crystal & symmetry & system & theory & average coefficient of linear thermal expansion between 300 K and 1200 K from MD simulations using a DFT-corrected machine-learning potential [ppm/K] \\
\hline
NaTaN2 & R3 & temperature: 1200 & PET-MAD corrected by r2SCAN, by classical dynamics & 12.2 \\